| Crystal | Symmetry | Case | Method | Remark | Result |
|---|---|---|---|---|---|
| AlGa3Sb4 | Pm, monoclinic | - | r2SCANh | - | calculated widest gap near the Fermi level 0.908 eV; calculated gap between filled and empty levels 0.908 eV |
| Co16CuNi3Ti4 | P-43m, cubic | - | PET-OMat-S (machine-learned potential) | - | bulk modulus 169 GPa |
| S4SnV | Pmn21, orthorhombic | 2D sheet, 1 layer | HISS | doubtful: this k-mesh is coarse for a metal | electron affinity 6.27 eV |
| BaCa2OSb2Sr | I4mm, tetragonal | - | HSE06 | - | calculated widest gap near the Fermi level 1.236 eV; calculated gap between filled and empty levels 1.236 eV |